Computed values

Q: What does r²SCAN give for Ti6O [P-31m]?
A: The magnitude of the O quadrupole coupling constant is 0.191 MHz and the highest-frequency O NQR line is 0.057 MHz.

Task: estimate the r²SCAN result for orthorhombic MgPd2Ga [Cmcm].
Answer: magnitude of the Pd quadrupole coupling constant 19.1 MHz, highest-frequency Pd NQR line 5.56 MHz, electric field gradient Vzz at Ga 1.25 ×10²¹ V/m², η of the EFG at Ga 0.44, magnitude of the Ga quadrupole coupling constant 5.17 MHz and highest-frequency Ga NQR line 2.67 MHz

Q: What does r²SCAN give for tetragonal SrIr2As2 [I4/mmm]?
A: The magnitude of the As quadrupole coupling constant is 40.9 MHz and the highest-frequency As NQR line is 20.5 MHz.

Q: What does r²SCAN give for rhombohedral LaV2Fe9 [R-3m]?
A: The magnitude of the V quadrupole coupling constant is 0.331 MHz and the highest-frequency V NQR line is 0.071 MHz.

Task: estimate the r²SCAN+rVV10 result for triclinic InAlSe2 [P-1].
Answer: magnitude of the Al quadrupole coupling constant 2.20 MHz and highest-frequency Al NQR line 0.588 MHz

Q: What does r²SCAN+rVV10 give for rhombohedral RaPb2As2 [R-3m]?
A: The magnitude of the As quadrupole coupling constant is 48.6 MHz and the highest-frequency As NQR line is 24.3 MHz.

Task: estimate the r²SCAN+U result for Sr3MnTi2O9 [P-3m1].
Answer: magnitude of the Ti quadrupole coupling constant 0.478 MHz and highest-frequency Ti NQR line 0.102 MHz

Q: What does r²SCAN+U give for trigonal GdMnSbO6 [P312]?
A: The magnitude of the Mn quadrupole coupling constant is 2.80 MHz, the highest-frequency Mn NQR line is 0.838 MHz, the electric field gradient Vzz at Sb is 4.33 ×10²¹ V/m², the η of the EFG at Sb is 0.01, the magnitude of the Sb quadrupole coupling constant is 56.9 MHz and the highest-frequency Sb NQR line is 17.1 MHz.

Task: estimate the r²SCAN result for tetragonal HfZrO4 [I41md].
Answer: magnitude of the Zr quadrupole coupling constant 31.8 MHz and highest-frequency Zr NQR line 9.01 MHz

Task: estimate the r²SCAN result for tetragonal Ir2NbGa [P4/mmm].
Answer: magnitude of the Ga quadrupole coupling constant 7.95 MHz and highest-frequency Ga NQR line 3.97 MHz

Q: What does r²SCAN+rVV10 give for monoclinic K2GeOS2 [C2/m]?
A: The magnitude of the O quadrupole coupling constant is 5.78 MHz and the highest-frequency O NQR line is 1.57 MHz.

Q: What does r²SCAN+rVV10 give for monoclinic La4GeBiTe2 [P2/m]?
A: The magnitude of the Bi quadrupole coupling constant is 51.6 MHz and the highest-frequency Bi NQR line is 8.31 MHz.

Q: What does r²SCAN+rVV10 give for trigonal CsNaThBr6 [P-31c]?
A: The magnitude of the Na quadrupole coupling constant is 0.042 MHz, the highest-frequency Na NQR line is 0.021 MHz, the electric field gradient Vzz at Th is -4.91 ×10²¹ V/m², the η of the EFG at Th is 0.00, the magnitude of the Th quadrupole coupling constant is 369 MHz and the highest-frequency Th NQR line is 111 MHz.

Task: estimate the r²SCAN result for NaPO3NH3 [P63].
Answer: magnitude of the N quadrupole coupling constant 0.032 MHz, highest-frequency N NQR line 0.024 MHz, electric field gradient Vzz at H 2.47 ×10²¹ V/m², η of the EFG at H 0.02, magnitude of the H quadrupole coupling constant 0.171 MHz and highest-frequency H NQR line 0.129 MHz

Task: estimate the r²SCAN+rVV10 result for monoclinic MnN4H8Cl2 [C2/m].
Answer: magnitude of the N quadrupole coupling constant 4.69 MHz, highest-frequency N NQR line 4.57 MHz, electric field gradient Vzz at Cl 4.32 ×10²¹ V/m², η of the EFG at Cl 0.22, magnitude of the Cl quadrupole coupling constant 8.52 MHz and highest-frequency Cl NQR line 4.30 MHz

Task: estimate the r²SCAN+rVV10 result for tetragonal La2MgN2I2 [I4/mmm].
Answer: magnitude of the Mg quadrupole coupling constant 28.2 MHz, highest-frequency Mg NQR line 8.45 MHz, electric field gradient Vzz at N -2.35 ×10²¹ V/m², η of the EFG at N 0.29, magnitude of the N quadrupole coupling constant 1.16 MHz and highest-frequency N NQR line 0.956 MHz

Q: What does r²SCAN+rVV10 give for monoclinic RbGa2I8 [C2/m]?
A: The magnitude of the Ga quadrupole coupling constant is 16.9 MHz and the highest-frequency Ga NQR line is 8.50 MHz.

Q: What does r²SCAN+U give for tetragonal Bi2NiO6 [P42/mnm]?
A: The magnitude of the Ni quadrupole coupling constant is 3.74 MHz and the highest-frequency Ni NQR line is 1.99 MHz.

Q: What does r²SCAN+rVV10 give for LiTlIBr [P63mc]?
A: The magnitude of the Br quadrupole coupling constant is 32.4 MHz and the highest-frequency Br NQR line is 16.2 MHz.

Q: What does r²SCAN+rVV10 give for trigonal Mn2Ga2S5 [P-3m1]?
A: The magnitude of the Ga quadrupole coupling constant is 26.3 MHz and the highest-frequency Ga NQR line is 13.1 MHz.

Q: What does r²SCAN+rVV10 give for K3TaTeSe3 [R3m]?
A: The magnitude of the Ta quadrupole coupling constant is 250 MHz, the highest-frequency Ta NQR line is 53.5 MHz, the electric field gradient Vzz at Te is 11.2 ×10²¹ V/m², the η of the EFG at Te is 0.00, the electric field gradient Vzz at Se is 3.34 ×10²¹ V/m² and the η of the EFG at Se is 0.18.

Q: What does r²SCAN+U give for tetragonal Mg30AlVO32 [P4/mmm]?
A: The magnitude of the V quadrupole coupling constant is 1.34 MHz and the highest-frequency V NQR line is 0.286 MHz.

Task: estimate the r²SCAN+U result for orthorhombic Fe2AlO2(BO3) [Pbam].
Answer: magnitude of the B quadrupole coupling constant 2.55 MHz and highest-frequency B NQR line 1.27 MHz

Task: estimate the r²SCAN+rVV10 result for triclinic C18H13F3INO2 [P-1].
Answer: magnitude of the I quadrupole coupling constant 1984 MHz and highest-frequency I NQR line 593 MHz